Crystal; Space group; Functional; E_f [eV per atom]
tetragonal Ag2 Ru1 Sc2; I4/mmm; HSE; -0.5
rhombohedral Be2 Cd1 Se5 Zn2; R3m; SevenNet-l3i5 (machine-learned potential); -0.7